DFT results

ordered Ga0.5Al0.5Se, Bi_{Se} defect (next to 3 Ga) in a sheet, with 25% bismuth by WC (remark: doubtful) => work function 5.0 eV
Mn2TaGe [#225], (1 1 0) surface plane, thickness t = 10.4 Å by LDA (remark: doubtful) => work function 4.9 eV
Rh6Hf2C [#225], (1 1 1) surface plane, thickness t = 13.7 Å by PBEsol => work function 5.2 eV
ZnSr2Ba2, (001)-oriented slab, thickness ≈ 13 Å, indices referred to the ordered cell, La substituted for the outermost Sr by LDA => work function 3.0 eV
GeSiC [#119], (1 0 0) surface plane, thickness t = 5.0 Å by r2SCAN => work function 5.1 eV
AlGa2Ru3, (010)-oriented slab, approx. thickness: 13 Å, orientation: {110} (parent cubic basis), substitution: Ge for outermost Ga by WC => work function 4.6 eV
Y5N [#166], (11-20) surface plane, thickness t = 5.2 Å by r2SCAN => work function 3.0 eV
MnBaN3 [#63], (1 0 0) surface plane, thickness t = 6.2 Å by HSE06 (remark: doubtful: the cells may differ in a second way, such as a distortion that only some of them made, so their differences needn't come from the stated change) => work function 3.3 eV
ScZr2Rh4Zn [R-3m], (11-20) surface, 11.2 Å film by BEEF-vdW => work function 4.3 eV
Al5NiCo4 [#123], (1 1 0) surface plane, thickness t = 6.0 Å by r2SCAN => work function 4.9 eV
Hf3O [#182], (11-20) surface plane, thickness t = 5.5 Å by HSE06 => work function 3.1 eV
V4Rh [C2/m], (001) surface, 10.5 Å film by rev-vdW-DF2 => work function 4.0 eV